Computed values

According to r2SCAN, V₂Pt₃ (space group Immm) (-1.5% isotropic strain within the (100) plane) has a largest Pt–ligand distance in the first coordination shell of 2.767 Å and a strain component in the direction normal to (100) of 0.937 %.
According to PBEsol, FePt3Ni8 (space group P2/m) (-3% biaxial strain in the (100) plane) has a largest Pt–ligand distance in the first coordination shell of 2.609 Å and a strain component in the direction normal to (100) of 3.250 %.
According to r2SCAN, Pt₇In₃ (space group C2/m) (pressure: 2.5 GPa) has a largest Pt–ligand distance in the first coordination shell of 2.933 Å and a change in cell volume of -1.188 %.
According to r2SCAN, PtPd3P (space group C2/m) (-1% biaxial strain in the (001) plane) has a largest Pt–ligand distance in the first coordination shell of 2.384 Å and a strain component in the direction normal to (001) of 0.861 %.
At the PBEsol level, MnFePtNi (space group Pmmm) (at 3 GPa) shows a largest Pt–ligand distance in the first coordination shell of 2.590 Å and a change in cell volume of -1.395 %.
At the r2SCAN level, Ru₃Pt₂Ag (space group Cm) (-1% isotropic strain within the (001) plane) shows a largest Pt–ligand distance in the first coordination shell of 2.844 Å and a strain component in the direction normal to (001) of 0.757 %.
According to r2SCAN, La₂Au₂CuPt₃ (space group Cm) (+2.4% isotropic strain within the (001) plane) has a largest Pt–ligand distance in the first coordination shell of 3.241 Å and a strain component in the direction normal to (001) of -2.778 %.